Simulation summary

| formula | space group | case | method | remark | result |
|---|---|---|---|---|---|
| BiSc6Se3(010) slab | P21/m | 5.8-Å-thick slab | DFT (PBEsol) | - | electronic density of states near the Fermi level (within about 0.2 eV) 1.127 states/eV per atom |
| Al2AgCo(100) slab | I-4m2 | 9.1-Å-thick slab | r²SCAN+rVV10 | doubtful | electronic density of states near the Fermi level (within about 0.2 eV) 0.606 states/eV per atom |
| Al2Ga3Y(11-20) slab | P-3m1 | 11.3-Å-thick slab | r²SCAN+SOC | - | electronic density of states near the Fermi level (within about 0.2 eV) 0.485 states/eV per atom |
| InAgLaSr | - | film, in (110) orientation,, about 8 Å thick, with aluminum in place of the outermost indium | r2SCAN meta-GGA | - | electronic density of states near the Fermi level (within about 0.2 eV) 0.761 states/eV per atom |
| AlNiTi2 | I4/mmm | - | HSEsol | - | electronic density of states near the Fermi level (within about 0.2 eV) 0.657 states/eV per atom |
| Zn8Ag2Ir(001) slab | Immm | 5.7-Å-thick slab | r2SCAN meta-GGA | - | electronic density of states near the Fermi level (within about 0.2 eV) 0.317 states/eV per atom |
| Au7Ag2 | P-31m | (10-10) surface, 8.6 Å film | HSE06 hybrid DFT | doubtful | electronic density of states near the Fermi level (within about 0.2 eV) 0.167 states/eV per atom |
| Al2Au2Sr | P4/nmm | - | WC | - | electronic density of states near the Fermi level (within about 0.2 eV) 0.434 states/eV per atom |
| Ta3GeSi5(001) slab | C2 | 13.2-Å-thick slab | r2SCAN meta-GGA | - | electronic density of states near the Fermi level (within about 0.2 eV) 0.511 states/eV per atom |
| TaPd | P4/nmm | - | DFT-LDA | - | electronic density of states near the Fermi level (within about 0.2 eV) 0.588 states/eV per atom; average electron speed at the Fermi level 4.653 10⁵ m/s |
| ZnAg2Sr(11-20) slab | R3m | 4.5-Å-thick slab | DFT (PBEsol) | - | electronic density of states near the Fermi level (within about 0.2 eV) 0.350 states/eV per atom |
| ordered Hf0.5Zr0.5Ag | - | film, in (110) orientation,, about 7 Å thick, with titanium in place of the outermost zirconium | HISS | - | electronic density of states near the Fermi level (within about 0.2 eV) 0.437 states/eV per atom; spin polarisation in the vicinity of the Fermi level 9.76 %; largest atomic spin magnetic moment 1.578 μB |
| InAuSc(10-10) slab | P63/mmc | 12.4-Å-thick slab | HSE06 hybrid DFT | - | electronic density of states near the Fermi level (within about 0.2 eV) 0.486 states/eV per atom |
| Ni2Ti(10-10) slab | P63/mmc | 12.2-Å-thick slab | r2SCAN meta-GGA | - | electronic density of states near the Fermi level (within about 0.2 eV) 1.264 states/eV per atom |
| CrCaO3 | - | film, in (001) orientation,, about 8 Å thick, with selenium in place of the outermost oxygen | DFT (PBEsol) | - | electronic density of states near the Fermi level (within about 0.2 eV) 0.405 states/eV per atom; spin polarisation in the vicinity of the Fermi level 99.60 %; largest atomic spin magnetic moment 2.220 μB |
| Au(0001) slab | R-3m | 4.8-Å-thick slab | r²SCAN+SOC | - | electronic density of states near the Fermi level (within about 0.2 eV) 0.312 states/eV per atom |
| BiIn(101) slab | P4/nmm | 13.8-Å-thick slab | HSE06 hybrid DFT | doubtful | electronic density of states near the Fermi level (within about 0.2 eV) 0.273 states/eV per atom |
| ZnIr5Nb4(110) slab | P4/mmm | 8.1-Å-thick slab | DFT (PBEsol) | - | electronic density of states near the Fermi level (within about 0.2 eV) 0.874 states/eV per atom |
| BiRh6Mg5 | - | film, in (010) orientation,, ~13 Å thick ({110} of the parent cubic lattice), outermost Mg replaced by Zn | r2SCAN meta-GGA | - | electronic density of states near the Fermi level (within about 0.2 eV) 0.419 states/eV per atom |
| φ-In2Ag(100) slab | - | 13.6-Å-thick slab | BEEF-vdW | - | electronic density of states near the Fermi level (within about 0.2 eV) 0.461 states/eV per atom |
| SnPd6Sb2(10-10) slab | P-62m | 6.4-Å-thick slab | r²SCAN+SOC | - | electronic density of states near the Fermi level (within about 0.2 eV) 0.497 states/eV per atom |
| Ca6ZnGa | I4/mmm | (100) surface, 13.1 Å film | HSE06 hybrid DFT | - | electronic density of states near the Fermi level (within about 0.2 eV) 0.674 states/eV per atom |
| SnVHf2Se8 | P2/m | two-dimensional structure, 2-layer stack | rVV10 | not the ground state | electronic density of states near the Fermi level (within about 0.2 eV) 0.214 states/eV per atom; spin polarisation in the vicinity of the Fermi level 20.75 %; largest atomic spin magnetic moment 0.619 μB |
| SnInZn(110) slab | F-43m | 18.6-Å-thick slab | SCAN+rVV10 | - | electronic density of states near the Fermi level (within about 0.2 eV) 0.438 states/eV per atom |